Computed values

Within ωB97M-V//ωB97X-D3(BJ), bond cleavage in gaseous ReOCl2⁻ yielding ReOCl⁻ and a neutral Cl atom (remark: not checked against measurements) is found to have an energy of dissociation at 0 K of 4.14 eV.

Within ωB97M-V//ωB97X-D3(BJ), the gas-phase dissociation CF3I⁺ → CF3⁺ + I (remark: not checked against measurements) is found to have an energy of dissociation at 0 K of 1.03 eV.

Within ωB97M-V//ωB97X-D3(BJ), bond cleavage in isolated Si(NCO)3⁻ giving Si(NCO)2⁻ + NCO (remark: not checked against measurements) is found to have an energy of dissociation at 0 K of 4.91 eV.

the gas-phase dissociation InMe2(NiPr2)⁻ → InMe(NiPr2) + CH3⁻ was studied in ωB97M-V//ωB97X-D3(BJ) (remark: not checked against measurements), where its energy of dissociation at 0 K equals 3.01 eV.

the gas-phase dissociation Ti(allyl)Cl3⁻ → Ti(allyl)Cl2 + Cl⁻ was studied in ωB97M-V//ωB97X-D3(BJ) (remark: not checked against measurements), where its energy of dissociation at 0 K equals 2.39 eV.

the gas-phase dissociation HfH(iPr)3⁺ (rearranged) → HfH(iPr)2 + iPr⁺ was studied in ωB97M-V//ωB97X-D3(BJ) (remark: not checked against measurements), where its energy of dissociation at 0 K equals 3.16 eV.

Within ωB97M-V//ωB97X-D3(BJ), the gas-phase dissociation Ti(OMe)4(OH2)⁻ (in loosely held pieces) → Ti(OMe)3(OH2) + OCH3⁻ (remark: not checked against measurements) is found to have an energy of dissociation at 0 K of 2.96 eV.

Within ωB97M-V//ωB97X-D3(BJ), the gas-phase dissociation TiCpCl3⁺ → TiCpCl2 + Cl⁺ (remark: not checked against measurements) is found to have an energy of dissociation at 0 K of 7.05 eV.

Within ωB97M-V//ωB97X-D3(BJ), Ga(SH)⁺ → Ga⁺ + SH (gas phase) (remark: not checked against measurements) is found to have an energy of dissociation at 0 K of 0.56 eV.

the gas-phase dissociation Co(CO)(NO)(SMe2)⁺ → Co(CO)(SMe2)⁺ + NO was studied in ωB97M-V//ωB97X-D3(BJ) (remark: not checked against measurements; spin-contaminated), where its energy of dissociation at 0 K equals 0.85 eV.

Within ωB97M-V//ωB97X-D3(BJ), the gas-phase fragmentation [PbO2]⁺ (rearranged structure) → [PbO]⁺ + O (remark: not checked against measurements; unsure, as CCSD(T) disagrees) is found to have an energy of dissociation at 0 K of 3.47 eV.

the gas-phase dissociation SnH(OMe)⁻ → Sn(OMe) + H⁻ was studied in ωB97M-V//ωB97X-D3(BJ) (remark: not checked against measurements), where its energy of dissociation at 0 K equals 2.80 eV.